Computed values

hybrid DFT (HSE06) predicts that La5ScIn2N2 (space group I4/mmm) (remark: doubtful: the cell and its end members may not have kept one structure) has an energy of mixing ΔE_mix (reference states: Sc3InN and La3InN, both in space group Pm-3m) of 37.90 meV/atom.
DFT (r2SCAN) gives La2ScInN (space group P4/mmm) (remark: doubtful: the cell and its end members may not have kept one structure) an energy of mixing ΔE_mix (reference states: Sc3InN and La3InN, both in space group Pm-3m) of 96.53 meV/atom.